Calculated properties

At the HSE level, SrLa2O4 (space group R-3m, #166) shows a magnetization M of 0.00 μB per atom.